Q: What does r²SCAN+rVV10 give for an O atom (bonded to C, and to 2 Co of the surface) of intact adsorbed tBuCOOH on bare Co(0001) (coverage 1.19 per nm²)?
A: The bond length d(O-C) is 1.25 angstrom, the distance from O to the nearest surface Co atom is 2.07 angstrom, the largest O(adsorbate)–Co(surface) bond distance is 2.17 angstrom and the height z (z = 0 at the top heavy atom of the adsorbate-free surface) is 1.8 angstrom.

Q: What does r²SCAN+rVV10 give for an O atom (in a molecule with no bond to the surface; bonded to C and Si; accepting an H bond from O; one of 2 alike) of intact adsorbed SiHMe(OEt)2 on α-cristobalite SiO2(101) with 4.9 single silanols per nm² (coverage 0.61 per nm²)?
A: The bond length d(O-C) is 1.45 angstrom, the bond length d(O-Si) is 1.65 angstrom, the d(H···A) of the H-bond accepted from O is 1.80 angstrom and the height z (z = 0 at the top heavy atom of the adsorbate-free surface) is 1.6 angstrom.

Task: estimate the r²SCAN+rVV10 result for an O atom (in C3H7O; bonded to C, and to Zr of the surface) of reacted Ti(OiPr)4 (split into C9H21O3Ti (on O and Zr) and C3H7O (on Zr)) on bare monoclinic-phase ZrO2 (-111) substrate (θ = 0.56 nm⁻²) (remark: other products may be lower).
Answer: bond length d(O-C) 1.41 angstrom, d(O–Zr_surf) 1.98 angstrom and height z (z = 0 at the top heavy atom of the adsorbate-free surface) 1.2 angstrom

Q: What does r²SCAN+rVV10 give for an O atom (in CHO2, which has no bond to the surface; bonded to C; accepting 2 H bonds from N; one of 2 alike) of reacted HCOOH (split into CHO2 (with no bond to the surface) and H (on N)) on GaN(0001) with NH3 adsorbed on a quarter of the first-layer Ga atoms and NH2 on all the others (θ = 0.95 nm⁻²) (remark: the slab has an unscreened polarization field; other products may be lower)?
A: The bond length d(O-C) is 1.24 angstrom, the closest H···acceptor contact distance in hydrogen bonds received from N–H groups is 1.99 angstrom and the height z (z = 0 at the top heavy atom of the adsorbate-free surface) is 2.3 angstrom.

Q: What does r²SCAN+rVV10 give for an O atom (in C6O5W; bonded to C, and to Ti of the surface; one of 2 alike) of reacted W(CO)6 (split into C6O5W (on Si and Ti) and O (on Si and Ti)) on clean C54-TiSi2(001) slab (θ = 0.64 nm⁻²) (remark: the thin slab distorts; the surface is metastable, as it has a lower form; other products may be lower)?
A: The bond length d(O-C) is 1.18 angstrom, the d(O–Ti_surf) is 2.27 angstrom and the height z (z = 0 at the top heavy atom of the adsorbate-free surface) is 2.3 angstrom.

Q: What does r²SCAN+rVV10 give for an O atom (bonded to C, and to Cu of the surface) of intact adsorbed acetic acid on clean Cu2O(111) (θ = 0.81 nm⁻²) (remark: another termination may be more stable; the surface is metastable, as it has a lower form; includes a rearrangement of the slab)?
A: The bond length d(O-C) is 1.25 angstrom, the d(O–Cu_surf) is 1.85 angstrom and the height z (z = 0 at the top heavy atom of the adsorbate-free surface) is 1.3 angstrom.

Q: What does r²SCAN+rVV10 give for an O atom (in C3NiO3; bonded to C, and to W of the surface; one of 2 alike) of the adsorbed product of the step Ni(CO)4 → Ni(CO)3* + CO* on uncovered (110) face of tungsten (θ = 0.88 nm⁻²) (remark: the product may have lower forms)?
A: The bond length d(O-C) is 1.31 angstrom, the d(O–W_surf) is 2.07 angstrom and the height z (z = 0 at the top heavy atom of the adsorbate-free surface) is 2.1 angstrom.

Task: estimate the r²SCAN+rVV10 result for an O atom (in C2H5O; bonded to C, and to 3 Zn of the surface) of the adsorbed product of the step OH* + EtOH → OEt* + H2O on hydroxylated (0001) surface of wurtzite ZnO with 5.6 bridging OH groups per nm² (θ = 0.92 nm⁻²) (remark: the slab has an unscreened polarization field; the product may have lower forms).
Answer: bond length d(O-C) 1.40 angstrom, distance from O to the nearest surface Zn atom 2.09 angstrom, largest O(adsorbate)–Zn(surface) bond distance 2.21 angstrom and height z (z = 0 at the top heavy atom of the adsorbate-free surface) 0.0 angstrom

Task: estimate the r²SCAN+rVV10 result for an O atom (bonded to C, and to Mo of the surface) of intact adsorbed Cr(CO)6 on uncovered (110) face of molybdenum (θ = 0.89 nm⁻²).
Answer: bond length d(O-C) 1.28 angstrom, d(O–Mo_surf) 2.12 angstrom and height z (z = 0 at the top heavy atom of the adsorbate-free surface) 2.2 angstrom

Task: estimate the r²SCAN+rVV10 result for an O atom (in C5MoO5; bonded to C and Mo) of reacted Mo(CO)6 (split into C5MoO5 (on Pd) and CO (on Pd)) on uncovered (111) face of palladium (θ = 0.95 nm⁻²) (remark: other products may be lower).
Answer: bond length d(O-C) 1.21 angstrom, bond length d(O-Mo) 2.36 angstrom and height z (z = 0 at the top heavy atom of the adsorbate-free surface) 2.5 angstrom